{"formula": "ZnTi₂N(150) slab", "sg": "Cmcm", "xc": "r2SCAN+rVV10", "specific surface energy [J m⁻²]": 2.03}